DFT (LDA) run on RbRuO3 (No. 166) (remark: doubtful: it includes the strain energy of another functional's geometry) finished: E_form = -1.6 eV/atom
r2SCAN+rVV10 run on PbBi4S7 (No. 8) finished: E_form = -0.5 eV/atom
PET-OMAD-S (machine-learned potential) run on Sn5Cd2Se3Te4 (No. 44) finished: E_form = -0.3 eV/atom
DFT-PBEsol run on Fe7SnAl4 (P-3m1) finished: E_form = -0.2 eV/atom
DFT-PBEsol run on TiMnIrPt (No. 47) finished: E_form = -0.7 eV/atom
DFT (LDA) run on Ba2MgSeO6 (No. 225) finished: E_form = -2.4 eV/atom
DFT-HSE06 run on ordered SrTe0.25Se0.75 (No. 74) finished: E_form = -2.2 eV/atom
DFT-HSE06 run on In2SnSTe2 (No. 156) finished: E_form = -0.3 eV/atom